Calculated properties

Within PBE+D3(BJ), Nb substituting for Zr (next to 6 Te) in Zr2SeTe3 (P3m1) (25% Nb) is found to have an electronic density of states near the Fermi level (within about 0.4 eV) of 0.579 states/eV per atom.

A neutral hafnium vacancy defect (site 1 of 2) in HfTaN2 (Amm2) (36-atom host supercell) was studied in r2SCAN meta-GGA, where its electronic density of states near the Fermi level (within about 0.4 eV) equals 0.303 states/eV per atom.

Within rSCAN, selenium incorporated on the nitrogen sublattice in HfZrN2 (P-6m2) (x_Se = 25%) is found to have an electronic density of states near the Fermi level (within about 0.4 eV) of 0.407 states/eV per atom.

A neutral aluminum vacancy defect in Y2AlSi2 (C2/m) (35-atom host supercell) was studied in DFT (PBE), where its electronic density of states near the Fermi level (within about 0.4 eV) equals 0.511 states/eV per atom.